Computed values

formula; space group; functional; remark; K/μ; longitudinal wave speed cL [km s⁻¹]; shear wave velocity [km s⁻¹]; Debye sound velocity vD [km s⁻¹]; Debye temperature [K]; minimum phonon thermal conductivity [W/m-K]
Ba4Ir3O10; Cmce, orthorhombic; r2SCAN meta-GGA; -; 2.25; 4.53; 2.39; 2.68; 323; 0.85
Y5Rh15B4; P4/mmm, tetragonal; r2SCAN meta-GGA; metallic, and in good metals electrons carry most of the heat; 2.29; 5.64; 2.96; 3.32; 402; 1.1
TiMoSn; I4/mmm, tetragonal; r2SCAN meta-GGA; metallic, and in good metals electrons carry most of the heat; 2.88; 4.93; 2.40; 2.70; 301; 0.76
rhombohedral Pr2Ni7; -; r2SCAN meta-GGA; metallic, and in good metals electrons carry most of the heat; 2.58; 4.86; 2.46; 2.76; 336; 0.91
La3MgFe8; R3m, rhombohedral; r2SCAN meta-GGA; metallic, and in good metals electrons carry most of the heat; 2.16; 4.30; 2.30; 2.57; 297; 0.75
Ba3BPS7; Pnma, orthorhombic; r²SCAN+rVV10; -; 2.08; 4.06; 2.20; 2.45; 248; 0.54
Ba3Pt2Au4; C2/m, monoclinic; r2SCAN meta-GGA; metallic, and in good metals electrons carry most of the heat; 3.16; 2.83; 1.33; 1.50; 148; 0.34
CaFeCoP2; I-4m2, tetragonal; r2SCAN meta-GGA; metallic, and in good metals electrons carry most of the heat; 1.43; 5.98; 3.60; 3.98; 483; 1.2
ordered Sr0.25Ca0.75Cu; P3m1, trigonal; r²SCAN+rVV10; metallic, and in good metals electrons carry most of the heat; 2.30; 3.70; 1.94; 2.17; 215; 0.47
Sc3RuAl3Ge2; P-62m; r2SCAN meta-GGA; metallic, and in good metals electrons carry most of the heat; 1.38; 6.70; 4.06; 4.49; 516; 1.2
Sc4TiNi5; P4/mmm, tetragonal; r2SCAN meta-GGA; metallic, and in good metals electrons carry most of the heat; 2.63; 5.74; 2.88; 3.23; 389; 1.0
BaZn2AlSi; Imm2, orthorhombic; r2SCAN meta-GGA; metallic, and in good metals electrons carry most of the heat; 1.37; 4.82; 2.93; 3.24; 348; 0.77